Computed values

## Co4Pt2Cu (R-3m, No. 166)
PET-OMat-S (machine-learned potential) results
remark: without LO-TO splitting
ω_max(Γ): 280 1/cm

## Au2AsPO8 (C2, No. 5)
N12 results
remark: doubtful: it relaxed to a cell whose proportions differ from the given one's by over 8%
longitudinal sound speed in the polycrystalline material: 2.875 km/s
transverse elastic wave velocity in the polycrystal: 1.622 km/s
Debye temperature Θ_D from the average sound velocity: 215.1 K

## (100) RuSn2 surface (I4/mcm, No. 140), 6.4 Å film
PET-MAD-S 1.6 (machine-learned potential) results
remark: doubtful
surface energy σ: 0.94 J m⁻²

## Hf3S2SeTe3 (P31m, No. 157), free-standing 2D crystal, 3 layers
optB88-vdW results
remark: doubtful
conduction band minimum below the vacuum level: 4.82 eV

## Ba5Al5P (P-6m2, No. 187), neutral P-on-Al antisite defect (PAl) (6-fold site), 44-atom cell, from the pure elements
r2SCAN results
E_form: -0.39 eV

## CuCdAlS3 (Cm), neutral S vacancy (next to 1 Al, 2 Cd and 1 Cu), 36-atom cell, from the pure elements
r2SCAN+SOC results
remark: doubtful: it includes the strain energy of another functional's geometry
E_form: 2.92 eV

## TiNbWAl5 (P4/mmm, No. 123), Fe dopant on a W site (FeW), 1 in 4
PBEsol results
mean density of states in a window of roughly ±0.4 eV centred on E_F: 0.531 states/eV per atom
degree of spin polarisation around E_F: -6.86 %
total magnetic moment per cell: 3.542 μB
maximum local spin moment: 2.616 μB

## RbHS (P21/m), neutral H vacancy, 36-atom cell
PBEsol results
total magnetic moment per cell: 1 μB

## Sc2AlInSe6 (Cm, No. 8)
HSE06+D3 results
remark: doubtful: the cell and its end members may not have kept one structure
enthalpy of mixing ΔH_mix from the Cmc21 end members ScInSe3 and ScAlSe3: 5.952 meV per atom

## CaIr2B2 (Fddd, No. 70)
vdW-DF-cx results
calculated bandgap: 0.00 eV

## TaFeP (Pnma, No. 62)
r2SCAN results
mean density of states in a window of roughly ±0.4 eV centred on E_F: 0.363 states/eV per atom

## (10-10) scandium monosulfide surface (P63/mmc, No. 194), 6.1 Å film
r2SCAN results
surface energy σ: 0.94 J m⁻²